Simulation summary

| Formula | Symmetry | System | Method | Remark | Defect formation energy [eV] |
|---|---|---|---|---|---|
| Ti3Ni2Si3 | Cmcm | neutral Ni vacancy, 48-atom cell, from the pure elements | r2SCAN+rVV10 | - | 1.87 |
| SrZn2P2 | No. 164 | neutral Zn monovacancy (V_Zn), 30-atom cell, from the pure elements | BEEF-vdW | - | 2.36 |
| MnFe6Ga6 | No. 71 | neutral Mn-on-Ga antisite defect (Mn_Ga) (6-fold site), 26-atom cell, from the pure elements | DFT (LDA) | doubtful: it includes the strain energy of another functional's geometry | 1.23 |
| Nb2RhCo2 | P4/mbm | neutral Co vacancy, 30-atom cell, from the pure elements | DFT-r2SCAN | - | 0.57 |
| Y2IrRh3Ge4 | No. 115 | neutral Ir interstitial (Ir_i), 30-atom cell, from the pure elements | DFT (LDA) | doubtful: it includes the strain energy of another functional's geometry | 1.87 |
| Ba3Ge4 | Cmmm | neutral Ge vacancy (site 1 of 4), 28-atom cell, Ba-rich | DFT-r2SCAN | doubtful: it includes the strain energy of another functional's geometry | 0.01 |
| Cd5ZnS5Se | No. 8 | neutral Se-on-S antisite defect (Se_S) (site 4 of 5), 36-atom cell, from the pure elements | DFT-r2SCAN | - | 0.13 |
| MgCu6Al | P-6m2 | neutral Mg-on-Cu antisite (site 1 of 2), 24-atom cell, from the pure elements | DFT-PBEsol | - | 0.58 |
| NaRuBi2O6 | No. 146 | neutral Na interstitial (Na_i), 30-atom cell, from the pure elements | DFT-PBEsol | - | -0.28 |
| PtAu | P4/nmm | neutral Pt vacancy, 36-atom cell, Pt-rich | r2SCAN+rVV10 | - | 1.04 |
| AgCuIn4 | No. 66 | neutral Cu interstitial (Cu_i), 36-atom cell, from the pure elements | DFT-PBEsol | - | 0.81 |
| Rb2PdF5 | No. 123 | neutral F monovacancy (V_F) (6-fold site), 32-atom cell, from the pure elements | TM | doubtful: it includes the strain energy of another functional's geometry | 2.69 |
| HfZrTi4N6 | No. 156 | neutral Hf-on-Ti antisite defect (Hf_Ti) (site 1 of 4), 48-atom cell, from the pure elements | DFT (LDA) | doubtful: it includes the strain energy of another functional's geometry | -0.26 |
| Ca9Bi3N2 | No. 164 | neutral Ca monovacancy (V_Ca) (13-fold site), 28-atom cell, from the pure elements | BLYP | doubtful: it includes the strain energy of another functional's geometry | 0.08 |
| Ge6S3Se2Te | No. 8 | neutral Te-on-Se antisite defect (Te_Se) (site 2 of 2), 36-atom cell, from the pure elements | DFT-PBEsol | - | 0.49 |
| Cu4InSb | No. 216 | neutral Cu-on-In antisite defect (Cu_In), 24-atom cell, from the pure elements | mBEEF | doubtful | -0.11 |